DFT results

- MgNiAs2O7 (space group P21/c): HSE06 hybrid DFT theoretical band gap 4.7 eV
- CeOI (space group P4/nmm): r2SCAN+rVV10 theoretical band gap 0.5 eV
- Sm3Rh4Sn13 (space group Pm-3n): r2SCAN meta-GGA (remark: 4f levels left out) theoretical band gap 0.0 eV
- Sr2Pb2YCu3O8 (space group Pmna): HSE06 hybrid DFT theoretical band gap 2.4 eV
- LiY3GeS7 (space group P63): HSE06 hybrid DFT theoretical band gap 3.1 eV
- LuYSi2O7 (space group C2): HSE06 hybrid DFT theoretical band gap 6.6 eV
- Pb2O3 (lead sesquioxide) (space group R-3c): HSE06 hybrid DFT theoretical band gap 1.3 eV
- PbCdCl4 (space group C2/m): HSE06 hybrid DFT theoretical band gap 4.5 eV
- NpOF3 (space group C2/m): HSE06 hybrid DFT theoretical band gap 3.7 eV
- Tl3MnCl5 (space group I4/mcm): HSE06 hybrid DFT theoretical band gap 3.9 eV
- PbLa2Br2 (space group R-3m): HSE06 hybrid DFT theoretical band gap 0.5 eV
- Cs4Ho3ErSe8 (space group R-3m): HSE06 hybrid DFT (remark: 4f levels left out) theoretical band gap 2.6 eV